According to PBEsol, 3-atom W cluster on the Rh(111) surface (lowest-energy isomer identified, without surface reaction) (remark: the same calculation in r2SCAN+rVV10 missed its lab check) has an energy released per atom when isolated adatoms aggregate into the cluster (positive if exothermic) of 0.28 eV, a dissociation energy for loss of one atom as an isolated adatom of 1.06 eV, a formation energy per metal atom (reference: bulk metal) of 1.60 eV and a cluster binding energy per atom with respect to atoms in vacuum (> 0 if bound) of 7.54 eV.
According to RPBE//r2SCAN+rVV10, the removal of one surface atom as CuF2(g) on Cu(110) surface carrying 5.6 adsorbed fluorine atoms per nm², with no termination before adsorption (lateral cell area of 0.72 nm²) (remark: not checked against measurements; an upper bound) has an E$_{rem}$, lowest value among the sites found, any ligands sourced from the surface of 2.92 eV.
At the B3LYP-D4/C-PCM level, the first intermediate in the aqueous cleavage of the Si-O bond of Si(OH)3-OCH3 (a cluster model of deposited SiO2) by HF2⁻ (3 further explicit waters, etchant at 1 mol/L, associative path; at this point: adduct) shows a length of the Si–O bond to the leaving group of 1.792 Å, a length of the new Si-F bond of 1.745 Å and an angle θ between the newly formed bond and the bond to the leaving group (LG) of 178 deg.
According to HSE06, tungsten on a lattice site in germanium-I (lowest formation energy configuration for each q) (remark: the spin is unsure) has a relaxation volume at charge -1, Fermi level at the top of the valence band of 4.4 Å3, a relaxation volume for q = -1, E$_F$ at the CBM of -3.7 Å3, a lower bound over defect orientations of the formation energy change per unit tensile biaxial strain in the (001) plane, charge -1, Fermi level at VBM of -34 meV/%, a (dE_f/dε_∥)_max over orientations, (001) biaxial strain, tension positive, q = -1, E$_F$ = E$_{VBM}$ of -9 meV/%, a dE_f/dε for uniaxial stress ∥ [110] (ε > 0 in tension, q = -1, E$_F$ = E$_{VBM}$, min. over orientations) of -17 meV/% and a strain coefficient of the formation energy (tension positive) for uniaxial loading along [110] with free lateral relaxation, most positive over orientations, charge -1, Fermi level at E$_V$ of -4 meV/%.
According to r2SCAN on HSE06 geometries, the complex formed by substitutional titanium on the gallium site and a gallium-site vacancy in monoclinic gallium sesquioxide (charge 0, spin 1, on the Ga site with 4 O at a mean 1.84 Å and the Ga site with 4 O at a mean 1.84 Å, about C2h symmetry, nucleus: Ga with 4 O at 1.83 to 1.86 Å, 4.28 Å from the atom with the most spin, mean of 2 alike) (remark: the isotropic part lacks core polarization; in a test radical the isotropic part was over 25% off the all-electron value) has an isotropic hf interaction constant a of ⁶⁹Ga of -2.82 MHz and a ⁶⁹Ga anisotropic hyperfine parameter b (A∥ = a + 2b) of 0.17 MHz.
According to ωB97M-V//r2SCAN+rVV10, Si$_2$Cl$_6$ on a clean silicon (100) surface, p(2×2) reconstruction with asymmetric (buckled) dimers (coverage 0.85 × 10¹⁴ cm⁻², molecular state) (remark: the same calculation in r2SCAN+rVV10 missed its lab check; at best metastable, as a reacted form is lower in r2SCAN+rVV10) has an adsorption energy, defined as E(adsorbate/surface) − E(surface) − E(free adsorbate) of -1.40 eV.
At the r²SCAN level, substitutional lithium on the gallium site in wurtzite gallium mononitride in P6$_3$mc (spin-polarized, total moment 1 μB at charge state -1 and 0 μB at charge state -2) (remark: from an extrapolated curve; such values missed their lab check) shows a structural relaxation energy of the q = -1 state from the atomic positions of the q = -2 state of 0.29 eV and an electron–phonon coupling strength (Huang–Rhys factor) in charge state -1, from the geometry of charge state -2 of 6.4.
According to r2SCAN+rVV10, (001)-oriented polar orthorhombic Hf$_{0.5}$Zr$_{0.5}$O$_2$ (space group Pca2_1) between short-circuited (110)-oriented molybdenum electrodes (8 cation planes thick, ordered alloy, bcc Mo strained to fit the film, abrupt single-domain model, polarization counted from cubic fluorite, with 1/6 O removed for each outermost cation at its top interface, polarized toward the top interface) (remark: not checked against measurements) has an out-of-plane electric field in the film (negative when opposite to the polarization) of -0.8 MV/cm.
According to rev-vdW-DF2, a lone copper adatom on otherwise adsorbate-free β-Si$_3$N$_4$(0001) (remark: the same calculation in r2SCAN+rVV10 missed its lab check on metal adatoms; the surface is metastable, as it has a lower form) has an adatom adsorption energy E$_{ads}$ (gas-phase atom as zero, negative if bound) of -3.116 eV.
According to LAK, cubic silicon diphosphide (geometry optimized at the r²SCAN level) has a resistivity–mean free path product, constant-λ approximation of 69.8 ×10⁻¹⁶ Ω m².
According to RPBE, the Σ9 (114)[1-10] symmetric tilt grain boundary in fcc Al (remark: not checked against measurements) has an ideal work of separation of 1.44 J/m².
According to LAK on r2SCAN+rVV10 geometries, 2H-MoSe$_2$ (space group P63/mmc) with Br replacing 1.56% of the Se atoms (5.0×10²⁰ cm⁻³) (non-SOC calculation, bulk layered phase, ordered array of charge-neutral dopants, undoped lattice constants from r2SCAN+rVV10) (remark: not checked against measurements) has an energy of the conduction valley at 0.25 of the way from K to H relative to the band edge (undoped host) of 0.172 eV, a change on doping in the energy of the conduction valley at 0.25 of the way from K to H relative to the band edge of 0.085 eV, a depth of the valence valley at K below the valence band edge (undoped host) of 0.315 eV and a change on doping in the depth of the valence valley at K below the valence band edge of -0.010 eV.
According to optB88-vdW//rev-vdW-DF2, HCN(ads) → CH(ads) + N(ads) on hexagonal MoSi$_2$(10$\bar{1}$1) (Si termination) (remark: the same calculation in rev-vdW-DF2 missed its lab check; a much lower path may exist) has a forward barrier E$_a$,fwd, referenced to the adsorbed reactant of 1.77 eV and an E$_a$,app (from the gas-phase reactant) of -0.27 eV.
According to r²SCAN, an O atom (bonded to 1 In and 3 Zn; 2.57 Å from the defect) at interstitial H (charge -1; as H on metal; nearest metals In at 1.9 Å, In at 1.9 Å, In at 2.8 Å, Zn at 3.0 Å and Zn at 3.2 Å) in amorphous InGaZnO_x (In/Ga/Zn molar ratio 5/1/6) (remark: such values missed their lab check; a learned potential made the glass; usually not the lowest form at this charge) has a ¹⁷O quadrupolar coupling constant C_Q of 2.00 MHz and an asymmetry parameter η of the electric field gradient tensor of 0.80.
At the r2SCAN+rVV10 level, the reaction Y-O + H2O → Y-OH + H-O of one molecule with one Y-O bond in a-Y$_2$Si$_2$O$_7$ (at one 2.32 Å bond picked for a low transition state, with the attacked Y bonded to 8 O, and the leaving O to 1 Si and 2 Y at angles of 100° and 163° to the bond, at the transition state) (remark: a learned potential made the glass; other bonds change too; the attacked bond doesn't fully break) shows a QTAIM charge of the attacked Y center of 2.32 e, a net Bader charge on the departing O of -1.53 e, a Bader charge of the oxygen from the molecule of -1.37 e and an AIM charge on the hydrogen atom being transferred of 0.64 e.
At the rev-vdW-DF2 level, cyclo[C(CH2CH3)CH2CH2CH2CH2] adsorbed on Ru(0001) (remark: this method missed its lab check; some starts fell apart, so it may be short-lived) shows an E$_f$ (vs. CH$_4$(g), H$_2$(g)) of 4.47 eV.
At the r2SCAN-D4//ωB97X-D3(BJ) level, the gas-phase dissociative ionization e⁻ + AlMe2(nBu) → AlMe(nBu) + CH3⁺ + 2 e⁻ (remark: not checked against measurements) shows a thermodynamic threshold (T = 0 K) of 13.42 eV.
At the unimolecular rate theory on CCSD(T)//PBE0-D3(BJ) level, gaseous MoOI3 (N$_2$ bath gas at 100 Pa, reactant at 10 Pa) (remark: the same calculation in ωB97M-V missed its lab check on main-group rates) shows a log₁₀ k$_{uni}$,tot (s⁻¹), upper bound for one-step decomposition at T = 100 °C of -13.2, a log₁₀ k$_{uni}$,tot (s⁻¹), upper bound for one-step decomposition at T = 200 °C of -7.7, a log₁₀ k$_{uni}$,tot (s⁻¹), upper bound for one-step decomposition at T = 300 °C of -4.2, a log₁₀ k$_{uni}$,tot (s⁻¹), upper bound for one-step decomposition at T = 400 °C of -1.9 and a T(k$_{tot}$,upper = 0.01 s⁻¹) for one-step unimolecular decomposition of 395 °C.
At the r²SCAN level, an O atom (bonded to 2 In and 1 Ga; 2.73 Å from the defect) at an O vacancy (charge +2; the missing O was bonded to 1 In and 3 Ga; nearest metals In at 2.0 Å, Ga at 2.3 Å, Ga at 2.5 Å, Ga at 2.6 Å and Ga at 2.9 Å) in amorphous In-Ga oxide (In:Ga = 1:1) (remark: not checked against measurements; a learned potential made the glass; without the cell's charged background, about 0.2 eV higher per unit of positive charge; with the core hole its sign may differ) shows an initial-state O 1s core-level binding energy shift relative to the O average in the defect-free film of -0.27 eV and an initial-state contribution to the O 1s binding energy shift, referenced to the same atom with no defect present of 0.02 eV.
According to rev-vdW-DF2, atomic H on CN-precovered Mo(110) (4.6 CN/nm²) (simulation cell of 1.75 nm² in the surface plane) has a closest H(ads)–Mo(surf) contact of 1.89 Å.
According to r2SCAN-D4//ωB97X-D3(BJ), the gas-phase dissociative ionization e⁻ + Ti(SiMe3)Cl3 → Ti(SiMe3)Cl2⁺ (rearranged) + Cl + 2 e⁻ (remark: not checked against measurements; a ground state's spin is unsure) has a thermodynamic threshold (T = 0 K) of 11.54 eV.
According to HSE06 on r2SCAN geometries, a Ga atom (bonded to 5 O; 3.51 Å from the defect) at an O vacancy (charge +2; the missing O was bonded to 1 In, 1 Ga and 2 Zn; nearest metals Zn at 2.6 Å, Zn at 2.9 Å, Ga at 3.1 Å, In at 3.1 Å and In at 3.4 Å) in amorphous InGaZnO_x (In/Ga/Zn molar ratio 3/1/2) (remark: such values missed their lab check; a learned potential made the glass; includes a lasting rearrangement of the glass) has a C_Q(⁷¹Ga) of -24.4 MHz.
According to B2GP-PLYP-D3(BJ)//ωB97X-D3(BJ), the gas-phase ion-pair formation e⁻ + SiMe3(CH2Ph) → SiMe3⁺ + CH2Ph⁻ + e⁻ (remark: not checked against measurements) has a thermodynamic threshold (T = 0 K) of 8.74 eV.
According to LAK on r2SCAN geometries, an O atom (neighbours Zn at 2.09 Å (which has 4 O), In at 2.10 Å (4 O), In at 2.29 Å (6 O), In at 2.34 Å (6 O); H at 2.17 Å; 2.17 Å from the defect) at interstitial H (charge 0; as H on metal; nearest metals Zn at 1.7 Å, In at 2.1 Å, In at 2.7 Å, In at 3.1 Å and Ga at 3.3 Å) in amorphous InGaZnO$_4$ (remark: a learned potential made the glass; the structure isn't a minimum in HSE06; this form is never the stable one in HSE06) has a s-like net spin within the atom's PAW radius of 0.008 electrons and a l = 1 projected spin population in the atom's PAW augmentation sphere of 0.178 electrons.
According to r²SCAN, N on O's site in amorphous Ga-Zn oxide (Ga:Zn = 1:2) (at an O site originally bonded to Ga at 1.85 Å, Zn at 1.97 Å, Zn at 2.02 Å, Zn at 2.12 Å) (remark: a learned potential made the glass; not checked against measurements, and a related check on crystals missed; the RPA puts such levels lower in energy; one site in one model) has an E$_c$ − ε(+1/−1) of 0.90 eV.
At the harmonic transition-state theory on RPBE//rev-vdW-DF2 level, AlH(CH$_3$)$_2$* → Al(CH$_3$)$_2$* + H* on Al/Ir-terminated IrAl(110) (remark: a bond is so stretched that an adsorbate may be little more than its pieces; it probably has a faster way to split) shows a log10 of the rate constant of the forward reaction in s⁻¹ at 200 °C of 10.4, a log10 of the rate constant of the forward reaction in s⁻¹ at 300 °C of 11.0 and a log10 of the rate constant of the forward reaction in s⁻¹ at 400 °C of 11.3.
According to B2GP-PLYP-D3(BJ)//ωB97X-D3(BJ), the gas-phase ion-pair formation e⁻ + BF2(OH) → BF(OH)⁺ + F⁻ + e⁻ (remark: not checked against measurements) has a thermodynamic threshold (T = 0 K) of 11.44 eV.
According to scalar-relativistic r2SCAN, a free pair of neutral silicon and scandium atoms (lowest electronic state located, positive if the negative end points away from Sc) has a dipole moment function μ(R) at R = 0.45 Å of 3.88 D, a dipole moment function μ(R) at R = 0.5 Å of 4.02 D, a dipole moment function μ(R) at R = 0.6 Å of 4.27 D, a dipole moment function μ(R) at R = 0.7 Å of 4.07 D, a dipole moment function μ(R) at R = 0.8 Å of 2.55 D and a dipole moment function μ(R) at R = 0.9 Å of 2.40 D.
According to r2SCAN + Boltzmann transport, ScCu$_2$ intermetallic in I4/mmm (remark: this method missed its lab check) has an electrical resistivity due to phonon scattering at 673 K, current along a of 27.7 μΩ·cm, a phonon-limited electrical resistivity along c at 673 K of 35.0 μΩ·cm and an orientationally averaged phonon-limited resistivity at 673 K of 29.8 μΩ·cm.
At the detailed balance with unit sticking on rev-vdW-DF2 level, O$_2$ on the (211) surface of iridium (remark: this method missed its lab check on binding energies) shows a common logarithm of the desorption rate coefficient k$_{des}$ in s⁻¹ at 200 °C of -10.3, a common logarithm of the desorption rate coefficient k$_{des}$ in s⁻¹ at 300 °C of -5.6 and a common logarithm of the desorption rate coefficient k$_{des}$ in s⁻¹ at 400 °C of -2.4.
At the r2SCAN+rVV10 level, a freestanding (101)-oriented Hf$_{0.5}$Zr$_{0.5}$O$_2$ thin film 8 cation layers thick, cut from the ferroelectric orthorhombic Pca2_1 phase (polar axis along c, alternating Hf and Zr planes, 2 H$_2$O adsorbed per 37 Å² surface cell on each side) (remark: not checked against measurements; it may have no barrier to the lower form; only metastable) shows a polar displacement ratio u$_{mid}$/u$_{bulk}$ (mid-film component along u$_{bulk}$) of 60 %, a magnitude of the lateral cation–anion polar displacement at the film's mid-thickness of 0.180 Å and a cation off-centering with respect to the anion sublattice in the middle of the film, toward the positive face of 0.061 Å.
According to r2SCAN with a full core hole, an O atom (of a hydroxyl; neighbours In at 2.16 Å (which has 5 O), In at 2.33 Å (5 O), In at 2.34 Å (6 O); H at 0.967 Å; 0.97 Å from the defect) at interstitial H (charge +1; as a hydroxyl; nearest metals In at 2.7 Å, In at 2.7 Å, In at 2.7 Å, In at 2.8 Å and In at 2.9 Å) in amorphous In$_2$O$_3$ (1 eV smearing, energy calibration from the experimental ZnO peak position) (remark: such values missed their lab check; a learned potential made the glass) has an O K-edge absorption onset at a cross section of 0.25 Mb of 533.17 eV, an E$_{centroid}$ (O K-edge XAS, 528–548 eV) of 539.26 eV, an oxygen K-edge absorption peak energy (1st of 2 peaks) of 535.5 eV and an O K-edge absorption peak energy (2nd of 2 peaks) of 538.9 eV.